NaBaSeF (space group P4/nmm); N12; wavenumber of the lowest-lying optical phonon at the Brillouin zone centre (negative if imaginary): 57.59 cm^-1; average high-frequency dielectric constant: 4.033; directionally averaged long-wavelength refractive index: 2.008